cubic Mo (Im3̄m), argon atoms randomly occupying molybdenum lattice sites, N_defects/N_sites = 3.0/100 by GGA-PBEsol → density of states at the Fermi level 0.59 states/(eV atom)
tetragonal Al1 Ti1 (P4/mmm), freestanding 1.16-nm-thick (111)-oriented thin film, orientation relative to the four-atom cell axes, thickness of 5 atomic planes by RPBE on rescaled r2SCAN geometries → density of states at the Fermi level 0.829 states/(eV atom)
orthorhombic Hf1 Si2 (Cmcm), freestanding 2.43-nm-thick (010)-oriented thin film, slab of 16 atomic layers cleaved to leave Si 2.10 Å above the underlying Hf plane on each face by r²SCAN → density of states at the Fermi level 0.262 states/(eV atom)
NiSi (Pnma), randomly placed S atoms on Si sites, 3.1 per 100 lattice sites, or 6% of the Si sites by r2SCAN on PBEsol geometries → density of states at the Fermi level 0.30 states/(eV atom)
orthorhombic Rh1 Si1 (Pnma), freestanding NW (wire axis ∥ [010], D = 1.06 nm), modeled as a periodic Rh₁₀Si₁₀ cell of 20 atoms by r²SCAN (remark: magnetic here, unlike the bulk, perhaps spuriously; functionals differ widely on its moments; another spin state competes; another spin state is nearly tied, and may conduct very differently) → density of states at the Fermi level 0.570 states/(eV atom)
RuAl (Pm-3m), randomly placed Pd atoms on Ru sites, 11.8 per 100 lattice sites, or 24% of the Ru sites by GGA-PBEsol → density of states at the Fermi level 0.52 states/(eV atom)
cubic Hf1 N1 (Fm3̄m), freestanding 0.9-nm-thick (100)-oriented thin film, thickness of 4 atomic planes by PBEsol + non-self-consistent spin-orbit coupling on rescaled r2SCAN geometries → density of states at the Fermi level 0.339 states/(eV atom)
cubic Al1 Sc1 (Pm3̄m), freestanding NW (wire axis ∥ [110], D = 0.64 nm), modeled as a periodic Al₄Sc₄ cell of 8 atoms by PBEsol on rescaled r2SCAN geometries → density of states at the Fermi level 1.03 states/(eV atom)